DFT results

Calculations on BaSbF₅ (space group Pbcm) (window: 120 400) with r²SCAN+rVV10 yield a scattering efficiency of the strongest Raman line between 120 and 400 cm⁻¹ of 7.1 10⁻⁹ per cm and steradian, a scattering efficiency of all the Raman lines between 120 and 400 cm⁻¹, longitudinal ones aside of 44.5 10⁻⁹ per cm and steradian, a share of the strongest Raman line between 120 and 400 cm⁻¹ in the spectrum's area of 6 % and a highest vibration at Γ, without the longitudinal shift of 529 cm⁻¹.
With Boltzmann equation in r²SCAN, we obtain for RhGdTe (space group F-43m) (remark: without scattering by spins) a ratio of the best direction's lattice thermal conductivity to the worst's at 300 K by the Boltzmann equation in r2SCAN of 1.00, a lattice thermal conductivity in its worst direction at 300 K by the Boltzmann equation in r2SCAN of 4.86 W/(m K), a mean lattice thermal conductivity at 300 K by the Boltzmann equation in r2SCAN of 4.86 W/(m K) and a mean lattice thermal conductivity in r2SCAN at 300 K in grains of 20 nm of 2.51 W/(m K).
With r²SCAN, for the best-conducting or the mean polarisation, we obtain for Pu₂Si₃ (space group Cmcm) (remark: above a zero of ε1 at 0.22 eV that is too damped to count) an energy of the lowest plasmon for the best-conducting or the mean polarisation of 15.51 eV.
Calculations on GaCu₂S₃ (space group Cc) with HSE yield an energy of formation of -0.52 eV/atom.
Calculations on MgNiSiO4 (space group Pnma) with r²SCAN+U yield a free path beyond which half of the heat is carried at 300 K by the Boltzmann equation in r2SCAN+U of 38.8 nm and a share of the heat-carrying phonons' scattering that is by four-phonon collisions at 300 K by the Boltzmann equation in r2SCAN+U of 4.0 %.
With r²SCAN, with independent particles, we obtain for Hf3Al3C5 (space group P63/mmc) a film's extinction coefficient k at 365 nm of 1.25 and a film's refractive index n at 365 nm of 3.09.
Calculations on Ti4N5 (space group I4/m) with r²SCAN yield a bulk modulus of 237 GPa.
With Boltzmann equation in r²SCAN, we obtain for LiGeTe₂ (space group P-1) a mean width of the phonons, as a share of their frequency, at 300 K by the Boltzmann equation in r2SCAN of 17.60 %.
Calculations on Zn₃Mg₂SeS₄ (space group I-4m2) with HSE yield a calculated least direct gap of 3.53 eV and a calculated band gap with spin-orbit coupling of 3.46 eV.
With DD-RSH-CAM with spin-orbit coupling, we obtain for MoN₂ (molybdenum dinitride) (space group P-6m2) a calculated band gap of 1.10 eV.
Calculations on AsSe₂ (space group P2₁) (temperature: 600, bands: hse06, carriers: holes, doping: 19) with phonons at Γ and the response to a field (r²SCAN+rVV10) yield a static permittivity, as AMSET was given it of 14.2 and a polar phonon's effective energy of 16 meV.
Calculations on rhombohedral barium titanium oxide with G0W0@r²SCAN (with r²SCAN's spin-orbit coupling added) yield a calculated least direct gap by G0W0 with spin-orbit coupling of 4.60 eV and a calculated excess of the least direct gap over the band gap by G0W0 with spin-orbit coupling of 0.36 eV.